Calculated properties

With DFT (r2SCAN), we obtain for the I2Sr (010) surface in No. 61 (22.7 Å film) an ionization potential of 6.78 eV.
Calculations on the Ga2HgSe2 (010) surface in No. 12 (5.6 Å film) with DFT (r2SCAN) yield an ionization potential of 5.31 eV.
With HISS, we obtain for the (010) surface of FeBi2F8 in C2/m (3.7 Å film) an ionization potential of 7.11 eV.
With WC, we obtain for the LiS2Y (101) surface in No. 141 (9.7 Å film) an ionization potential of 5.69 eV.